First-principles data

- Mg4SeTe3 (space group R3m), (11-20) surface, 11.2 Å film: r2SCAN valence band maximum below the vacuum level 6.06 eV
- copper indium disulfide, slab model of the (010) surface, thickness ≈ 8 Å, indices referred to the ordered cell: HISS valence band maximum below the vacuum level 6.22 eV